DFT results

Na2ScInBr6 (sodium scandium indium bromide) (space group C2/m) was studied in r2SCAN+rVV10, where its volume per atom equals 33 Å³/atom. Within vdW-DF3-opt2, CuPO4 (space group C2/c) is found to have a volume per atom of 12 Å³/atom.